DFT results

C3H3N2⁻ in water (singlet; ligand, in any protonation state: imidazole) was studied in B3LYP-D4/C-PCM with no outer waters, where its zero-point energy equals 152.1 kJ mol⁻¹. [FeCl4]− in water (tetrahedral, sextet) was studied in B3LYP-D4/C-PCM with no outer waters, where its zero-point energy equals 11.5 kJ mol⁻¹, its harmonic wavenumber of the Fe–ligand breathing mode (symmetric stretch) equals 313 cm⁻¹ and its CN of Fe equals 4. aqueous C4H3O5³⁻ (singlet; ligand, in any protonation state: L-malate) was studied in B3LYP-D4/C-PCM with no outer waters, where its zero-point energy equals 188.3 kJ mol⁻¹. C6H5O⁻ in water (singlet; ligand, in any protonation state: phenolate) was studied in B3LYP-D4/C-PCM with no outer waters, where its zero-point energy equals 240.1 kJ mol⁻¹.